short-circuited ZrB2(0001)/Zn0.67Mg0.33O(0001)/ZrB2(0001) capacitor with a wurtzite film and B-terminated electrodes, film 8 cation planes thick, ordered alloy with zigzag chains of the rarer cation, AlB2-type ZrB2 electrodes strained to fit it, ideal sharp interfaces, uniformly polarized single domain, first plane at the interface the polarization points away from by r2SCAN+rVV10 (remark: not checked against measurements) → out-of-plane polar cation–anion displacement in cation layer 7 0.65 Å, out-of-plane polar cation–anion displacement in cation layer 8 0.69 Å
the gas-phase silylation MoOF4 + SiHCl3 → MoO(SiCl3)F3 + HF by ωB97X-D3(BJ) → r(Mo–F) of the reacting bond in the first reactant 1.84 Å, Mayer bond order (MBO) of the reactive Mo–F bond in the first reactant 0.90, Hirshfeld charge q_Mo in reactant 1 1.13 e, length of the reacting H–Si bond in the second reactant 1.47 Å, second-reactant Mayer bond order for the H–Si bond that undergoes reaction 0.94
a free-standing (011) film of 8 cation layers cut from polar orthorhombic (Pca21) ZrO2, polar axis c, at -1.5% biaxial strain, bare by LDA on r2SCAN+rVV10 geometries (remark: not checked against measurements; it may have no barrier to the lower form; only metastable) → E_vac at the face with positive polarisation charge referenced to E_vac at the face with negative polarisation charge -1.61 eV
surface reaction Ru(acac)2(CO)2* -> Ru(CH3C(O)CHC(CH2)O)(acac)(CO)2* + H* on the (0001) surface of Ru precovered with 5.7 CO per nm², 1.59 nm² cell, acac: acetylacetonate by harmonic transition-state theory on RPBE//rev-vdW-DF2 (remark: any barrier to entering the layer is left out; may be too fast, as any rise to the separated fragments isn't counted) → log10(sr) at 300 °C, with sr the reactive sticking coefficient without blocking by the layer -26.6
the reaction AlF* + H* → Al* + HF* on Al-terminated D023-ZrAl3(110) by RPBE//rev-vdW-DF2 (remark: this method puts whole depositions too far uphill) → reaction energy with each species adsorbed separately 1.55 eV
NTa2 in P-3m1, fluorine atoms randomly occupying nitrogen lattice sites, 9% of N sites, equivalent to 3.0 per 100 total lattice sites by r2SCAN on PBEsol geometries (remark: many defects may have changed form on relaxing) → g(EF), electronic density of states per atom at the Fermi level 0.41 states/(eV atom)
AlN (000-1) surface, H-covered, neutral Y atom on Al's site, H on 75% of the outermost-layer atoms, 1.00 nm² cell by rev-vdW-DF2//r2SCAN+rVV10 (remark: r2SCAN+rVV10 missed its lab check; includes a rearrangement of the surface) → segregation energy from the sixth atomic layer to the fourth atomic layer (negative if favourable) -0.33 eV
α-AlF3(01-12), five-coordinated site, reaction Al(CF3COO)* + F* + CF3COOH(g) → Al(CF3COO)2* + HF(g) at a top Al atom (originally bonded to 5 F), periodic surface cell, 1.92 nm² in area by r2SCAN+rVV10 (remark: not checked against measurements; a state may be metastable) → reaction energy of the ligand's uptake 0.22 eV